Q: What does r2SCAN give for BeGa2SiN4 (C2221)?
A: The volume is 10.1 Å³ per atom.

Task: estimate the r2SCAN result for MgTa2Mn (I4/mmm).
Answer: volume 17.3 Å³ per atom